First-principles data

| Compound | Space group | System | Functional | Remark | Result |
|---|---|---|---|---|---|
| initially bare Ge(100), with buckled dimers (p(2×2)), then modified (added HCl: 0.8 per nm²) | - | recoil ejection of GeCl from the surface, kick along the outward normal to the group GeCl as a whole, which has 3 Ge-Ge bonds to the surface and whose Ge lies 2.04 Å below the highest atom, 1.28 nm² cell at 0 K | RPBE on r2SCAN geometries | the same calculation in r2SCAN missed its lab check on differences between elements' cohesive energies | single-point removal energy of neutral GeCl with no geometry optimization 3.84 eV |
| (110) surface of silicon with every outermost atom terminated by a single hydrogen atom | - | etch step (*Si)(*SiH)2Si• + NF3(g) → (*Si)(*SiH)2SiF + NF2(g) (the dangling bond taking F from NF3), 1.25 nm² cell | HSE06-D3(BJ)//r2SCAN+rVV10 with a CCSD(T) cluster correction | not checked against measurements | E_ads of the reactant (negative if bound) -0.10 eV; ΔE (separated reactants → separated products) -3.33 eV; reaction energy from separated reactants to adsorbed products -3.43 eV; desorption energy of the gas-phase product 0.10 eV |
| a shorted capacitor of polar (Pca21) Hf0.5Zr0.5O2 (001) between O-ended IrO2(100) electrodes | - | 8 cation planes thick, ordered alloy, rutile IrO2 strained to fit the film, abrupt single-domain model, polarization counted from cubic fluorite, with 1/2 O removed and 1/2 F added for each outermost cation at its top interface, polarized away from the top interface | TASK on r2SCAN+rVV10 geometries | not checked against measurements; the reference film became distorted at an interface | n-type Schottky barrier shift at the top interface with respect to the stoichiometric case -0.80 eV |
| step from cyclo[C(O)CCH2CH2CHCCH2CH2]* and O* (initial state) to cyclo[C(O)CCHCH2CHCCH2CH2]* and OH* (final state) on the Pt(111) facet | - | - | optB88-vdW//rev-vdW-DF2 | the same calculation in rev-vdW-DF2 missed its lab check | ΔE‡ from the separately adsorbed reactants 1.08 eV |
| amorphous ternary oxide containing indium and gallium in a mole ratio of 1 to 1 | - | O atom (bonded to 1 In and 2 Ga; 2.48 Å from the defect) at an O vacancy (charge 0; the missing O was bonded to 3 In and 1 Ga; nearest metals In at 1.7 Å, Ga at 1.8 Å, In at 2.2 Å, In at 2.6 Å and Ga at 3.0 Å) | DFT-r2SCAN | such values missed their lab check; a learned potential made the glass | ¹⁷O quadrupole coupling constant (C_Q) 5.76 MHz; asymmetry η_Q of the quadrupole coupling tensor 0.25 |
| NH2/H-terminated AlN(10-10) (one NH2 on each surface Al, one H on each surface N) | - | band of the scissor of NH2 bonded to Al (mixed with the scissor of NH2 bonded to Hf; 4 modes per cell) at the reacting site before the step N-H* + N-Hf(NH2)3* → (N)2Hf(NH2)2* + NH3 (earlier: HfCl4 binds at N-H and loses Cl as HCl, then NH3 replaces the grafted group's Cl with NH2, releasing HCl (three times)), 0.9 nm² cell | r2SCAN+rVV10 | - | lowest harmonic frequency in the band 1549 cm-1; harmonic wave number of the uppermost mode in the band 1587 cm-1; harmonic wavenumber for polarization perpendicular to the surface 1572 cm-1; harmonic wavenumber ν̃ probed by an in-plane electric field 1553 cm-1 |
| product complex of the gas-phase abstraction Al(N(CH3)2)3 + NH2 → Al(CH3NCH2)(N(CH3)2)2 + NH3 | - | doublet | ωB97X-D3(BJ) | - | entropy with respect to the infinitely separated reactants (298 K, 1 bar) -124.8 J/(mol K); Al···N separation in the additional bonding contact between the reactants 2.05 Å; Mayer bond order for the additional inter-reactant Al-N bond 0.60; sum of Hirshfeld atomic charges Σq over the fragment from reactant 1 -0.13 e; total spin population on the atoms of the first reactant 0.99 |
| reaction Ru(C2H5)Cp(CO)2* → Ru(C2H5)(CO)2* + (Cp)* on Ru(0001) precovered with 1.9 (Cp) per nm² | - | 1.59 nm² cell | r2SCAN+rVV10//rev-vdW-DF2 | the same calculation in rev-vdW-DF2 missed its lab check on clean surfaces' barriers; DFT didn't follow the whole path; the clean surface's value is doubtful; it binds differently on the clean surface | TS energy shift, covered minus clean surface, gas-referenced 0.26 eV |
| amorphous oxide with a metal composition of In:Ga:Zn = 1:4:1 | - | O vacancy holding one H (charge 0; as H on metal; the missing O was bonded to 2 Ga and 1 Zn; nearest metals Ga at 1.8 Å, Ga at 1.9 Å, Zn at 2.1 Å, Zn at 3.5 Å and In at 3.7 Å) | LAK on r2SCAN geometries | not checked against measurements; a learned potential made the glass; it may ionize in a larger cell; this form is never the stable one in HSE06 | standard deviation σ of the entire In, Ga and H hyperfine pattern in ESR 128.0 mT; standard deviation σ of the entire In, Ga and H hyperfine pattern in ESR after removing the nucleus with the largest contribution 53.4 mT; spin PR (fraction of the ~170-atom supercell) 0.033 |
| amorphous ternary oxide containing gallium and zinc in a mole ratio of 1 to 2 | - | O atom (bonded to 1 Ga and 3 Zn; 3.09 Å from the defect) at an O vacancy holding one H (charge +1; as H on metal; the missing O was bonded to 4 Zn; nearest metals Zn at 1.7 Å, Zn at 1.9 Å, Zn at 2.1 Å, Zn at 2.4 Å and Zn at 3.4 Å) | LAK on r2SCAN geometries | such values missed their lab check; a learned potential made the glass | ¹⁷O quadrupole coupling constant (C_Q) 2.08 MHz |
| amorphous ternary oxide containing indium and zinc in a mole ratio of 1 to 2 | - | O atom (bonded to 1 In and 3 Zn at 1.93 to 2.23 Å), defect-free, quenched sample 4 | DFT-r2SCAN | such values missed their lab check; a learned potential made the glass | ¹⁷O quadrupole coupling constant (C_Q) 2.60 MHz; asymmetry η_Q of the quadrupole coupling tensor 0.20 |
| amorphous ternary oxide containing gallium and zinc in a mole ratio of 5 to 1 | - | O atom (neighbours Ga at 1.82 Å (which has 4 O), Ga at 1.84 Å (3 O), Ga at 1.88 Å (5 O); 2.59 Å from the defect) at an O vacancy holding two H (charge 0; as two H on metals; the missing O was bonded to 3 Ga; nearest metals Ga at 1.7 Å, Ga at 1.9 Å, Ga at 2.3 Å, Ga at 3.3 Å and Ga at 3.4 Å) | LAK on r2SCAN geometries | such values missed their lab check; a learned potential made the glass | ¹⁷O quadrupole coupling constant (C_Q) 4.69 MHz; asymmetry η_Q of the quadrupole coupling tensor 0.85 |
| magnesium oxide (MgO) | #225 | technetium incorporated on the magnesium sublattice (Tc_Mg), net spin 1 μB at charge 0 and 0 μB at charge -1 | HISS | the carrier changes its orbital on the way; such barriers missed their lab check, and real ones can be far lower | classical electron capture barrier at charge 0 from the configuration coordinate diagram 0.07 eV; Marcus activation energy for electron capture by the defect in charge state 0 0.07 eV |
| zinc-blende gallium phosphide | - | vacancy–hydrogen complex (v_Ga–H_i), charge 0, spin 1, about C3v symmetry, nucleus: Ga with 4 P at 2.36 Å, 4.6 Å from the atom with the most spin, mean of 3 alike | DFT-HSE06 | the isotropic part lacks core polarization | principal value of A(⁶⁹Ga) closest to zero -5.10 MHz; ⁶⁹Ga principal hyperfine coupling constant (second largest in magnitude) -5.28 MHz; largest-magnitude principal value of the ⁶⁹Ga hyperfine tensor -5.60 MHz |
| amorphous oxide with a metal composition of In:Ga:Zn = 2:3:1 | - | H atom (neighbours Ga at 1.61 Å (which has 3 O), In at 2.32 Å (5 O); nearest O at 2.54 and 2.80 Å) at an O vacancy holding two H (charge 0; as two H on metals; the missing O was bonded to 1 In and 2 Ga; nearest metals Ga at 1.8 Å, In at 2.2 Å, Ga at 2.4 Å, Ga at 3.4 Å and Ga at 3.8 Å) | DFT-r2SCAN | such values missed their lab check, which had only other elements; a learned potential made the glass | ²H quadrupole coupling constant C_Q 0.070 MHz; asymmetry η_Q of the quadrupole coupling tensor 0.25 |
| amorphous-phase Ga2O3 | - | Ga atom (bonded to 5 O; 3.01 Å from the defect) at interstitial H (charge -1; as H on metal; nearest metals Ga at 1.6 Å, Ga at 1.8 Å, Ga at 2.8 Å, Ga at 2.8 Å and Ga at 3.0 Å) | DFT-r2SCAN | not checked against measurements; a learned potential made the glass; usually not the lowest form at this charge; includes a lasting rearrangement of the glass; without the cell's charged background, about 0.2 eV higher per unit of positive charge; with the core hole its sign may differ | initial-state Ga 1s core-level binding energy shift relative to the Ga average in the defect-free film 0.07 eV; ΔE_B(Ga 1s, initial state) with respect to the same site in the defect-free cell 0.05 eV |
| distorted cubic TaN(100) without adsorbates | - | N atom (bonded to 2 C and W, and to Ta of the surface; one of 2 alike) of intact adsorbed W(NtBu)2(NMe2)2, coverage 0.65 per nm² | PBEsol ΔSCF on r2SCAN+rVV10 geometries | its lab check passed, but had no case like this; the thin slab distorts; the surface is metastable, as it has a lower form; the slab is probably too thin, so it may be 0.4 eV off; at best metastable, as a reacted form is lower; a bond of the surface opens | N 1s core-level binding energy relative to E_F (calibrated against one experimental peak) 399.13 eV; N 1s CLS relative to the substrate component 0.49 eV |
| clean germanium (001) surface with a 2×1 reconstruction | - | neutral S atom on Ge's site, 1.28 nm² cell | HSE06-D3(BJ)//r2SCAN+rVV10 | r2SCAN+rVV10 missed its lab check; its electronic state is in doubt; may include the trapping of the dopant's carrier | layer-9-to-top-layer segregation energy, negative values favour segregation -3.21 eV; layer-9-to-layer-2 segregation energy, negative values favour segregation -1.67 eV; E_seg(9→3), inter-row site, negative = favourable -0.55 eV; E_seg(9→3), site below a dimer row, negative = favourable -1.33 eV; fourth-layer segregation energy between the dimer rows, referenced to the ninth layer, negative if favourable -0.32 eV; segregation energy from the ninth to the sixth atomic layer, negative if favourable -0.22 eV |
| Ni interstitial in a-TiSi2O6 | - | charge 0, mean over cells' lowest sites | DFT-r2SCAN | this method missed its lab check; a learned potential made the glass; an electronic state is unsure | nearest-neighbor distance of Ni 1.77 Å |
| Mg-doped t-ZrO2 (P42/nmc) with 3.12% cation substitution, 1.56% charge-compensating and 1.56% uncompensated O vacancies per O site | - | stress-free, one quasi-random Zr31MgO62 cell | r2SCAN+rVV10 | - | effective coordination number of Mg 5.2; average bond length of Mg 2.101 Å; effective coordination number of Zr 6.6; average bond length of Zr 2.153 Å; effective coordination number of O 3.4; average bond length of O 2.152 Å |
| Ir(Me-amd)(CO) + CH3CH2I → Ir(Me-amd)(C2H5)I(CO) oxidative addition in the gas phase | - | Me-amd: N,N'-dimethylacetamidinate | transition-state theory with Eckart tunneling on ωB97M-V//ωB97X-D3(BJ) | this method missed its lab check on rates; overstated, as the saddle lies below the reactants; may be far slower at low pressure; backside and radical paths weren't searched | high-pressure-limit log₁₀(reaction efficiency per collision) at 100 °C -0.3; high-pressure-limit log₁₀(reaction efficiency per collision) at 200 °C -1.4; high-pressure-limit log₁₀(reaction efficiency per collision) at 300 °C -2.3; high-pressure-limit log₁₀(reaction efficiency per collision) at 400 °C -2.9 |
| beta-Si3N4 | P63/m | B on Si's site next to Mg on Si's site, charge 0, spin 1/2, about C1 symmetry, nucleus: N with 1 N at 1.44 Å and 3 Si at 1.88 to 2.03 Å, 1.44 Å from the atom with the most spin | r2SCAN on HSE06 geometries | - | quadrupolar coupling constant C_Q for nitrogen-14 3.99 MHz; atomic spin population (Voronoi partitioning) 0.049 electrons |
| Bi at the Σ17 (530)[001] symmetric tilt boundary in bcc Mo | - | substituting for Mo 3.0 Å from the boundary plane, one solute atom per 0.87 nm² | DFT-r2SCAN | this method missed its lab check | dopant or impurity segregation energy, bulk Mo substitutional site as zero (negative if trapped) -0.97 eV |
| SiMe3Cl adsorbed on GaAs(110), with one OH on each top Ga and one H on each top As | - | coverage 0.74 per nm², reacted: split into SiC3H9 (on O) and Cl (on Ga), 1 Si-Cl bond opened | rev-vdW-DF2//r2SCAN+rVV10 | not checked against measurements; the surface is metastable, as it has a lower form; other products may be lower | ΔE_ads, reactive, from the gas phase (exothermic < 0) -1.46 eV |